DFT results

Calculations on a (100) film of CrRh8 (about 8 Å thick ({110} on the underlying cubic axes), with Ir for the outermost Rh) with LDA yield a density of states within about 0.2 eV of the Fermi level of 1.266 states/eV per atom.